{"formula": "O vacancy with extra NH, near the a-SiO2/a-InGaZnO4 interface", "case": "0.7 Å into the amorphous InGaZnO4 from interface 2", "xc": "r2SCAN", "remark": "one site in one model; a metastable level in HSE06; the glass itself may hold the carrier; the passivant doesn't stay bonded at the defect; the same calculation in HSE06 missed its lab check", "Fermi level above the amorphous InGaZnO4 VBM at which charge states +2 and +1 have equal formation energy [eV]": 0.83, "Fermi level above the amorphous InGaZnO4 VBM at which charge states +1 and 0 have equal formation energy [eV]": 0.29}